First-principles data

Compound	Symmetry	Functional	Density of states within about 0.4 eV of the Fermi level [states/eV per atom]
tetragonal Nb5Ru	P4/mmm, tetragonal	r2SCAN meta-GGA	0.798